When Sr2CN2ClBr in Cm is calculated with LDA, the volume is 20.7 Å³/atom. When Fr2SnCl4 in I4/mmm is calculated with HSE06, the volume is 40.0 Å³/atom.